r2SCAN ΔSCF predicts that an O atom (neighbours Ga at 1.82 Å (which has 4 O), Ga at 1.82 Å (4 O), Zn at 2.15 Å (5 O); 2.85 Å from the defect) at interstitial H (charge -1; as H on metal; nearest metals In at 1.8 Å, In at 2.1 Å, Ga at 2.7 Å, Ga at 2.8 Å and In at 3.2 Å) in a-InGaZnO (In:Ga:Zn = 2:3:1) (remark: not checked against measurements; a learned potential made the glass; the structure isn't a minimum in HSE06; usually not the lowest form at this charge; includes a lasting rearrangement of the glass; without the cell's charged background, about 0.2 eV higher per unit of positive charge) has a core-level O 1s binding-energy shift (relative to its element's mean in the defect-free film) of 0.11 eV. r²SCAN gives an ordinary Si-Si bond in the interfacial region of SiO2 on relaxed Si0.5Ge0.5(001) (0.7 Å into the Si0.5Ge0.5 from interface 2, total charge 0, reaction: Si-Si + H2 → Si-H + H-Si) (remark: one path at one site in one model; only H's modes are counted; not checked against measurements) a zero-point correction to the forward barrier (with hydrogen) of -0.015 eV, a zero-point correction to the forward barrier (with deuterium) of -0.011 eV, a zero-point correction to the reverse barrier (with hydrogen) of -0.068 eV, a zero-point correction to the reverse barrier (with deuterium) of -0.048 eV, a zero-point correction to the reaction energy (with hydrogen) of 0.053 eV and a zero-point correction to the reaction energy (with deuterium) of 0.038 eV. r²SCAN gives the (11-26)[1-100] symmetric tilt grain boundary in hcp Hf (remark: a lower structure may exist) a shortest Hf-Hf distance of 2.84 Å. LAK on r2SCAN geometries predicts that an In atom (bonded to 5 O; 3.11 Å from the defect) at an O vacancy (charge +2; the missing O was bonded to 1 In and 3 Zn; nearest metals Zn at 2.4 Å, Zn at 2.5 Å, Zn at 2.7 Å, Zn at 3.1 Å and In at 3.1 Å) in amorphous InZnO_x (In/Zn = 1/5) (remark: such values missed their lab check, which had only other elements; a learned potential made the glass; includes a lasting rearrangement of the glass) has a quadrupole coupling C_Q of ¹¹⁵In of 445 MHz. r2SCAN+rVV10 on rev-vdW-DF2 geometries gives an ordered monolayer of the carboxylic acid C12H24O2 (R-COOH → RCOO* + H*, R = undecyl, H* on a surface anion) on ZrO2(-111) (monoclinic, clean surface) (molecular coverage 2.25 nm⁻², 1 per periodic cell) (remark: not checked against measurements) a reaction energy per molecule (from the uncoated surface and the gas, negative if favourable) of -3.34 eV. HSE predicts that an nitrogen vacancy with O added, close to the interface between SiO2 and Si3N4 (at a depth of 1.8 Å in amorphous Si3N4 from interface 1) (remark: one site in one model; not checked against measurements) has a binding energy (positive if bound) relative to a free O atom (charge -1 before and after) of 7.53 eV and a binding energy (positive if bound) relative to a free O atom (Fermi level at the CBM of amorphous Si3N4) of 7.53 eV. ωB97M-V//ωB97X-D3(BJ) predicts that the gas-phase dissociation CoCp(py)⁺ → Co(py)⁺ + Cp (py: pyridine) (remark: not checked against measurements) has a dissociation energy at 0 K of 3.53 eV. DD-r2SCAN gives a substitutional iron impurity at the gallium site adjacent to hydrogen in an interstitial position in beta-gallium sesquioxide (space group C2/m) (6-coordinate Ga site, mean Ga–O bond length 2.00 Å, spin-only moments 4 μB (charge +2) and 5 μB (charge +1)) (remark: the pair isn't bound at some charges; such values missed their lab check) an effective phonon energy (charge +2, along the +2/+1 configuration coordinate) of 42 meV, a relaxation energy (charge +1, from the geometry of charge +2) of 1.20 eV, a Huang Rhys factor (charge +1, from the geometry of charge +2) of 24, an effective phonon energy (charge +1, along the +2/+1 configuration coordinate) of 44 meV and an emission width at 0 K (electron capture at charge +2) of 0.63 eV. ωB97M-V//r2SCAN+rVV10 predicts that the reaction SiH3* → SiH3(g) (desorption of a radical) at a surface C atom on otherwise H-covered diamond(001)-2×1 (a neighbouring C bears H, 1.01 nm² cell) (remark: not checked against measurements) has a desorption energy of 3.94 eV. r2SCAN on r2SCAN+rVV10 geometries gives a surface Mo atom (bonded to H and 10 Mo, and to Si of the adsorbate; level with the adsorbate-free surface's top heavy atom; one of 2 alike) beside reacted SiH3Cl (split into SiH2 (on Mo), H (on Mo) and Cl (on Mo)) on bare Mo(110) (coverage 0.89 per nm²) (remark: other products may be lower) a Bader charge of Mo (ground state) of 0.14 e, a Bader charge of Mo (with the core hole, counting its charge) of -0.35 e and a range of the initial-state Mo 3d5/2 shifts over the like atoms (highest less lowest) of 0.31 eV. HSE gives a substitutional lithium impurity at the magnesium site adjacent to a substitutional nitrogen impurity at the oxygen site in magnesium monoxide (MgO) (space group Fm-3m) (lowest-energy configuration for each charge state) (remark: the supercell may bias an open shell's anisotropy; not checked against measurements) a change in formation energy at a hydrostatic volume change of -1.5% (charge -1, Fermi level at the valence band top) of 51 meV, a change in formation energy at a hydrostatic volume change of +1.5% (charge -1, Fermi level at the valence band top) of -53 meV, a change in formation energy at -2% biaxial strain in the (001) plane in the most favourable orientation (charge -1, Fermi level at the valence band top) of 21 meV, a change in formation energy at +2% biaxial strain in the (001) plane in the most favourable orientation (charge -1, Fermi level at the valence band top) of -143 meV, a change in formation energy at -1% strain under uniaxial stress along [110] in the most favourable orientation (charge -1, Fermi level at the valence band top) of -18 meV and a change in formation energy at +1% strain under uniaxial stress along [110] in the most favourable orientation (charge -1, Fermi level at the valence band top) of -71 meV. LAK on r2SCAN geometries gives a metal with a share of the trapped electrons at interstitial H (charge -1; with two electrons trapped on metals) in low-density non-crystalline InGaZnO4 (mass density 4.75 g/cm³) (remark: such values missed their lab check, which had only other elements; a learned potential made the glass; some sites may ionize in a larger cell; some sites include a lasting rearrangement of the glass; most sites are probably less stable than at charge +1) a size of the quadrupole coupling C_Q of ¹¹⁵In (mean over 33 sites where that is In) of 312 MHz, a size of the quadrupole coupling C_Q of ¹¹⁵In (lowest of 33 sites where that is In) of 154 MHz, a size of the quadrupole coupling C_Q of ¹¹⁵In (highest of 33 sites where that is In) of 487 MHz, a scatter (1σ) of the size of the quadrupole coupling C_Q of ¹¹⁵In (over 33 sites where that is In) of 83 MHz and a size of the quadrupole coupling C_Q of ¹¹⁵In (mean over the 18 sites where it's bonded to 3 O) of 317 MHz.